DFT results

CaCu3Si3GeO12 (space group R-3) by DFT-LDA (remark: doubtful: it includes the strain energy of another functional's geometry) -> heat of formation -2.27 eV per atom
Ca2MgSe3 (space group Immm) by GGA-PBEsol -> heat of formation -1.76 eV per atom
ordered Mg0.5Hg0.5Te0.25Se0.75 (space group Pm) by DFT-LDA (remark: doubtful: it includes the strain energy of another functional's geometry) -> heat of formation -0.62 eV per atom
Ni8Ga2Sb (space group C2/m) by GGA-PBEsol -> heat of formation -0.24 eV per atom
NbAsSe5 (space group P21/m) by rVV10 -> heat of formation -0.38 eV per atom
MnPt3Cu (space group Cmcm) by r2SCAN meta-GGA (remark: not the ground state) -> heat of formation -0.39 eV per atom
ZrNbSe4 (space group P2/m) by HSE06+D3(BJ) (remark: doubtful: it includes the strain energy of another functional's geometry) -> heat of formation -1.17 eV per atom
ZrTi2AgN (space group P4/mmm) by HSE06 hybrid DFT -> heat of formation -0.80 eV per atom
TaWS2Se2 (space group R3m) by rVV10 -> heat of formation -0.79 eV per atom
ordered Hf0.5Ti0.5Au5Zn4 (space group I4/mmm) by r2SCAN meta-GGA -> heat of formation -0.30 eV per atom
KOsOBr4 (space group C2/m), freestanding sheet, 1-layer slab by HSE06+D3(BJ) (remark: doubtful: it includes the strain energy of another functional's geometry) -> heat of formation -0.88 eV per atom
LaYNiCu (space group Amm2) by r2SCAN-L (remark: doubtful: it includes the strain energy of another functional's geometry) -> heat of formation -0.29 eV per atom